DFT results

r²SCAN predicts that RuVP [Pnma] has a shear modulus of 124 GPa and a Young's modulus of 312 GPa.